Y8SbAs3Te4 (space group R-3m, #166), neutral As monovacancy, 32-atom simulation cell
functional: DFT-r2SCAN
mean outward shift of the defect site's first shell of neighbours: 0.041 Å
largest shift of a host atom: 0.059 Å